DFT results

## Rh(CH2CHCH2)3/Rh(111) adsorption system
rev-vdW-DF2 results
minimum Rh(ads)-Rh(surf) bond distance: 2.91 angstrom
minimum adsorbate–surface H–Rh distance: 1.96 angstrom
rhodium–hydrogen bond length in the adsorbate: 1.82 angstrom